r2SCAN gives substitutional iron on the hafnium site in HfZrO4 (HZO) [Pc, no. 7] (spin state with total moment 4 μB for defect charge +2 and 5 μB for defect charge +1, metastable form of the defect at charge +2) (remark: the same atoms are lower as another defect; may be a broken-symmetry spin state; the spin is unsure; a lower electronic state was found; the carrier changes its orbital on the way; from an extrapolated curve; such barriers missed their lab check, and real ones can be far lower) a classical barrier for electron capture at charge state +2 (configuration-coordinate diagram) of 2.13 eV and an electron capture barrier from Marcus theory (initial charge state +2) of 1.83 eV.
HSE06 gives a gallium–vacancy defect pair (Ga_In–V_In) in bixbyite indium(III) oxide [Ia-3, no. 206] (at In sites with 6 O neighbors (average 2.19 Å) and 6 O neighbors (average 2.19 Å), spin moment 1 μB in the 0 charge state and 0 μB in the -1 charge state) (remark: a lower electronic state was found; the host also self-traps holes; from an extrapolated curve; such barriers missed their lab check, and real ones can be far lower) a hole capture barrier E_b (classical, CCD, initial charge state q = -1) of 0.15 eV.
DD-r²SCAN gives substitutional rhenium on the gallium site in monoclinic gallium(III) oxide (on Ga bonded to 6 O at 2.00 Å on average, magnetization 0 μB per cell at charge +4 and 1 μB per cell at charge +3, not the lowest-energy form at charge +4) (remark: the carrier changes its orbital on the way; from an extrapolated curve; such barriers missed their lab check, and real ones can be far lower) a classical barrier for electron capture at charge state +4 (configuration-coordinate diagram) of 2.35 eV.
DD-r²SCAN predicts that a magnesium–fluorine defect pair (Mg_Si–F_i) in 4H-silicon carbide (at the h site of Si, total magnetic moment 1 μ_B for q = -2 and 0 μ_B for q = -3) (remark: one charge is never the lowest (negative U); the pair isn't bound at some charges; from an extrapolated curve; such barriers missed their lab check, and real ones can be far lower) has a hole capture barrier E_b (classical, CCD, initial charge state q = -3) of 1.86 eV.
r2SCAN predicts that a boron–silicon defect pair (B_Si–Si_N) in β-silicon nitride (on N bonded to 3 Si at 1.74 Å on average, magnetization 1 μB per cell at charge -1 and 0 μB per cell at charge -2, not the lowest-energy form at charge -1) (remark: one charge is never the lowest (negative U); the same atoms are lower as another defect; such barriers missed their lab check, and real ones can be far lower) has a classical barrier for electron capture at charge state -1 (configuration-coordinate diagram) of 0.45 eV, an electron capture barrier from Marcus theory (initial charge state -1) of 0.35 eV and a Marcus-theory energy barrier to hole capture, initial charge -2 of 1.07 eV.
HSE06 gives Au on Ti's site in rutile TiO2 [P42/mnm] (net spin 1 μB at charge 0 and 0 μB at charge -1, in a metastable form at charge 0 and -1) (remark: one charge is never the lowest (negative U); depends on the cell's size; the host also self-traps holes; a lower state was found; such barriers missed their lab check, and real ones can be far lower) a hole capture barrier E_b (classical, CCD, initial charge state q = -1) of 0.04 eV and a Marcus-theory energy barrier to hole capture, initial charge -1 of 0.03 eV.
r2SCAN gives a fluorine–hydrogen defect pair (F_N–H_i) in wurtzite gallium(III) nitride [P63mc, no. 186] (spin magnetic moments of 0 and 1 μB in charge states +3 and +2, respectively) (remark: one charge is never the lowest (negative U); the pair isn't bound at some charges; one vibration describes it poorly; such barriers missed their lab check, and real ones can be far lower) a hole capture barrier E_b (classical, CCD, initial charge state q = +2) of 0.16 eV.
HSE06 predicts that substitutional zinc on the zirconium site in monoclinic zirconium dioxide [P21/c, no. 14] (spin magnetic moments of 1 and 0 μB in charge states -1 and -2, respectively) (remark: one charge is never the lowest (negative U); such barriers missed their lab check, and real ones can be far lower) has a classical barrier for electron capture at charge state -1 (configuration-coordinate diagram) of 1.21 eV.
HSE06 predicts that Mg on Zn's site next to interstitial F in InGaZnO4 [P2/m] (with its cations ordered, net spin 1 μB at charge 0 and 0 μB at charge -1) (remark: the same atoms are lower as another defect; such barriers missed their lab check, and real ones can be far lower) has a classical barrier for electron capture at charge state 0 (configuration-coordinate diagram) of 0.01 eV.
r2SCAN predicts that a gallium–indium defect pair (Ga_Si–In_Si) in diamond cubic silicon [Fd-3m, no. 227] (spin magnetic moments of 0 and 1 μB in charge states 0 and -1, respectively) (remark: from an extrapolated curve; such barriers missed their lab check, and real ones can be far lower) has a classical barrier for electron capture at charge state 0 (configuration-coordinate diagram) of 0.04 eV.
HSE06 gives substitutional hafnium on the lanthanum site in hexagonal lanthana (spin state with total moment 1 μB for defect charge 0 and 0 μB for defect charge -1, metastable form of the defect at charge 0) (remark: one charge is never the lowest (negative U); such barriers missed their lab check, and real ones can be far lower) a classical barrier for electron capture at charge state 0 (configuration-coordinate diagram) of 0.03 eV and an electron capture barrier from Marcus theory (initial charge state 0) of 0.04 eV.
HSE06 predicts that an yttrium–hydrogen defect pair (Y_Hf–H_i) in monoclinic hafnia (spin state with total moment 1 μB for defect charge -1 and 0 μB for defect charge -2, metastable form of the defect at charge -1) (remark: one charge is never the lowest (negative U); the pair isn't bound at some charges; such barriers missed their lab check, and real ones can be far lower) has a classical barrier for electron capture at charge state -1 (configuration-coordinate diagram) of 0.12 eV and an electron capture barrier from Marcus theory (initial charge state -1) of 0.15 eV.
r2SCAN predicts that substitutional silicon on the aluminum site in α-aluminum oxide [R-3c, no. 167] (spin magnetic moments of 0 and 1 μB in charge states -1 and -2, respectively) (remark: it has rearranged away from the named sites; from an extrapolated curve; such barriers missed their lab check, and real ones can be far lower) has a classical barrier for electron capture at charge state -1 (configuration-coordinate diagram) of 0.54 eV, an electron capture barrier from Marcus theory (initial charge state -1) of 0.46 eV and a Marcus-theory energy barrier to hole capture, initial charge -2 of 2.16 eV.
HSE06 predicts that a vacancy of O next to a vacancy of O in α-quartz SiO2 [P3221] (net spin 0 μB at charge 0 and 1 μB at charge -1, in a metastable form at charge 0) (remark: such barriers missed their lab check, and real ones can be far lower) has a classical barrier for electron capture at charge state 0 (configuration-coordinate diagram) of 0.03 eV and an electron capture barrier from Marcus theory (initial charge state 0) of 0.02 eV.
HSE06 predicts that substitutional rhenium on the aluminum site in w-aluminum nitride (spin magnetic moments of 0 and 1 μB in charge states +4 and +3, respectively) (remark: an unsure charge correction; such barriers missed their lab check, and real ones can be far lower) has a hole capture barrier E_b (classical, CCD, initial charge state q = +3) of 0.14 eV and a Marcus-theory energy barrier to hole capture, initial charge +3 of 0.14 eV.
r2SCAN predicts that substitutional silver on the germanium site in rutile germania [P42/mnm, no. 136] (spin state with total moment 0 μB for defect charge +1 and 1 μB for defect charge 0, metastable form of the defect at charge +1) (remark: from an extrapolated curve; such barriers missed their lab check, and real ones can be far lower) has a classical barrier for electron capture at charge state +1 (configuration-coordinate diagram) of 0.65 eV.
HISS gives substitutional copper on the silicon site in zinc-blende SiGe (chemically ordered alloy, total spin moment of 1 μ_B in the -2 charge state and 0 μ_B in the -3 charge state) (remark: from an extrapolated curve; such barriers missed their lab check, and real ones can be far lower) a hole capture barrier E_b (classical, CCD, initial charge state q = -3) of 2.14 eV.